Computed values

## orthorhombic ordered Sn0.2Si0.8C (Imm2), (001) in-plane biaxial strain of +0.5%
DFT-LDA results
remark: doubtful
mean electron mass: 0.30 m_e

## orthorhombic Ge2N2O (Cmc2_1)
LDA+SOC results
mean electron mass: 0.32 m_e

## monoclinic ordered Sn0.25Si0.75O2 (P2/m)
GGA-PBEsol results
mean electron mass: 0.41 m_e

## GeSi2N4 (Pm), -1% biaxial strain in the (100) plane
PBE+D3 results
remark: doubtful
mean electron mass: 0.57 m_e

## monoclinic ordered Hf0.5Zr0.5O2 (Pc)
GGA-PBE results
remark: doubtful
mean electron mass: 2.01 m_e

## W3MoO12 (I4mm)
r²SCAN results
remark: doubtful
mean electron mass: 0.27 m_e

## Li2TaNbO6 (C2)
GGA-PBE results
mean electron mass: 1.73 m_e

## rhombohedral BiAlO3 (R3m), uniaxially strained by +1.5% along [11-20], zero transverse strain
PW91 results
remark: doubtful
mean electron mass: 0.33 m_e

## monoclinic Ba4Y2ScAlSe10 (Cm)
GGA-PBEsol results
mean electron mass: 0.43 m_e

## trigonal AgCuCl2 (P3m1), (0001) in-plane biaxial strain of +1.2%
AM05 results
mean electron mass: 0.26 m_e

## ordered Hf0.5Zr0.5Sn2S6, atomically thin sheet, uniaxially strained by +4% along a shortest lattice vector, transverse dimensions unchanged
GGA-PBE results
mean electron mass: 0.73 m_e

## monoclinic GaAl2B2N5 (Cm), ε_[001] = -1%, uniaxial
GGA-PBEsol results
mean electron mass: 0.45 m_e

## InGa4P3As2 (R3m), +2% biaxial strain in the (10-10) plane, other dimensions held
GGA-PBEsol results
mean electron mass: 0.04 m_e

## sillimanite (Al2SiO5) (Pnma), +0.8% biaxial strain in the (100) plane
r²SCAN results
mean electron mass: 0.42 m_e

## monoclinic AsSbSTe2 (Cm)
GGA-PBEsol results
remark: doubtful: the gap is so narrow that the bands may be inverted
mean electron mass: 0.42 m_e

## monoclinic K4AgAuSbAs (Cm)
GGA-PBE results
mean electron mass: 0.33 m_e